{"formula": "Sc₄Ir₃Al", "sg": "No. 123", "xc": "DFT (r2SCAN)", "bare Drude plasma energy [eV]": 3.45, "minimum unscreened plasma energy over polarizations [eV]": 2.78, "lowest plasmon energy ħω_pl [eV]": 13.49, "plasmonic FOM (−Re ε/Im ε) at 633 nm": 0.40, "absorptance averaged over the solar spectrum in the opaque limit [%]": 44, "VLT (10 nm film) [%]": 41}
{"formula": "YSc₂MgO", "sg": "No. 123", "xc": "DFT (r2SCAN)", "reflectivity at 450 nm [%]": 48, "reflectivity at 550 nm [%]": 54, "reflectivity at 633 nm [%]": 50, "reflectivity at 650 nm [%]": 50}
{"formula": "Cs₃CaIn₂Br₉", "sg": "No. 164", "xc": "r2SCAN+rVV10", "reflectivity at 450 nm [%]": 9, "reflectivity at 550 nm [%]": 6, "reflectivity at 633 nm [%]": 8, "reflectivity at 650 nm [%]": 8}
{"formula": "Li₄GdUO₆", "sg": "No. 5", "xc": "r2SCAN+U", "electron density-of-states effective mass [m₀]": 16, "NC (300 K) [cm^-3]": 1.5e+21, "energy difference from the first conduction band to the next with the same spin [eV]": 0.02, "m*_DOS,h [m₀]": 32, "valence band effective density of states Nv at 300 K [cm^-3]": 4.6e+21, "spacing between the uppermost valence band and the next one of like spin [eV]": 1.26}
{"formula": "HgAsP", "sg": "P-1", "xc": "r2SCAN+rVV10", "elastic tensor component C45 [GPa]": 5.3, "elastic tensor component C46 [GPa]": -0.1, "elastic tensor component C56 [GPa]": 1.2}
{"formula": "Ca₂Nb₂O₇ (calcium pyroniobate)", "sg": "No. 4", "xc": "r2SCAN with spin–orbit coupling", "spin-orbit-induced spin splitting in the valence band [meV]": 2, "valence-band spin-splitting coefficient α [eV Å]": 0.06, "spin-splitting energy ΔE (CB) [meV]": 1}
{"formula": "ScNiPdSn", "sg": "F-43m", "xc": "DFT (r2SCAN)", "shear modulus G [GPa]": 42.6, "modulus of elasticity [GPa]": 116, "ν": 0.36, "theoretical density [g/cm^3]": 8.36, "bulk modulus [GPa]": 138, "universal anisotropy factor AU": 1.3}
{"formula": "C₁₈H₁₂N₄", "sg": "No. 2", "xc": "r2SCAN with spin–orbit coupling", "r²SCAN bandgap including SOC [eV]": 1.63}
{"formula": "SrAgP", "sg": "No. 187", "xc": "DFT (r2SCAN)", "optical dielectric constant (real part, 633 nm)": 15, "imaginary part of the dielectric function at 633 nm": 3.6}
{"formula": "Zn₂NiTa₂O₈", "sg": "No. 15", "xc": "r2SCAN+U", "convex hull distance ΔE_hull [meV atom⁻¹]": 9, "theoretical density [g/cm^3]": 7.83, "spin-orbit-corrected formation energy per atom [eV/atom]": -2.450}
{"formula": "Sr₂VS₄", "sg": "No. 62", "xc": "DFT (r2SCAN)", "Bader volume averaged over Sr sites [Å3]": 19.6, "Bader volume averaged over V sites [Å3]": 10.0, "Bader volume averaged over S sites [Å3]": 30.9}
{"formula": "Ag₃SbCl₂F₆", "sg": "No. 12", "xc": "DFT (r2SCAN)", "average electron effective mass [m₀]": 0.53}